crystal, symmetry, theory, effective mass of electrons [m_e]
tetragonal TiMgNa2S4, I-42m, TASK, 1.58